crystal	case	method	remark	log10 of the lowest-barrier hop's rate per second (charge -1, H moves among the metals, at 100 °C)	log10 of the lowest-barrier hop's rate per second (charge -1, H moves among the metals, at 250 °C)	log10 of the lowest-barrier hop's rate per second (charge -1, H moves among the metals, at 400 °C)
H interstitial defect in a low-density amorphous InGaZnO$_{4}$ network (4.75 g cm⁻³)	mean of the values at the individual sites	DD-PBE0 + transition-state theory with r2SCAN prefactors	a learned potential made the glass; not checked against measurements; in r2SCAN it would probably ionise first at some sites	3.3	6.1	7.6